Simulation summary

O_S in LiScS₂ (R3̄m) (1 of 26 replaced) was studied in RPBE (remark: doubtful: it includes the strain energy of another functional's geometry), where its energy of substitution equals -2.0 eV.

Within r²SCAN, Ga_Zn (site 1 of 2) in ordered Mg₀.₅Zn₀.₅Te (R3m) (1 of 8 replaced) is found to have an energy of substitution of 1.2 eV.

Te_S in ZrS (zirconium monosulfide) (P4/nmm) (1 of 16 replaced) was studied in LDA, where its energy of substitution equals 2.5 eV.

Within MACE-MPA-0 (machine-learned potential), O_N (site 1 of 2) in tetragonal Nb₄N₃ (1 of 15 replaced) is found to have an energy of substitution of -0.5 eV.